DFT results

DFT (LDA) predicts that WVTe4 (R3m) (on the lattice of WMoTe4) has an electronic DOS in a window of about ±0.2 eV centered on the Fermi energy of 0.336 states/eV per atom, a spin polarisation of the electronic states near the Fermi level of -2.02 % and a largest single-site spin moment (m_max) of 1.006 μB.
DFT-r2SCAN predicts that C11b PdTi2 has an electronic DOS in a window of about ±0.2 eV centered on the Fermi energy of 0.590 states/eV per atom and an average band velocity magnitude at E_F of 4.497 10⁵ m/s.
DFT-r2SCAN predicts that AgAuYCa (F-43m) has an electronic DOS in a window of about ±0.2 eV centered on the Fermi energy of 0.654 states/eV per atom, an average band velocity magnitude at E_F of 6.077 10⁵ m/s, an orientationally averaged unscreened plasma frequency of 5.631 eV and a mean ρ_0 × λ over crystal directions of 10.37 10⁻¹⁶ Ω m².
LDA (VWN) predicts that Ge2Se3 (R-3m) has an electronic DOS in a window of about ±0.2 eV centered on the Fermi energy of 0.478 states/eV per atom.